DFT results

compound & space group & case & method & result \\
\hline
Cd1 Ce1 Zn1 & P63/mmc & on the lattice of CeZnIn & DFT (r2SCAN) & density of states within about 0.2 eV of the Fermi level 1.482 states/eV per atom; spin polarisation near the Fermi level 67.06 %; largest spin moment on one atom 1.077 μB \\
Ba3ScPt4 & P4/mmm & - & SevenNet-0 (machine-learned potential) & formation energy -0.78 eV per atom \\